Computed values

InGaZnO₄ [P2/m], substitutional Mg impurity at the Zn site, Ga and Zn ordered in rows, charge 0, atom: O with 2 Ga at 1.87 to 2.16 Å, 1 Mg at 1.97 Å and 1 Zn at 1.98 Å, 2.0 Å from the defect; r²SCAN ΔSCF (remark: such values missed their lab check); O 1s core-level shift relative to the same site in the perfect crystal: -0.10 eV; O 1s binding energy minus its site-averaged value in the defect-free lattice: -0.03 eV; initial-state O 1s binding-energy shift with respect to the corresponding site in the pristine crystal: -0.27 eV; final-state contribution to the O 1s core-level shift relative to the same site in the perfect crystal: 0.17 eV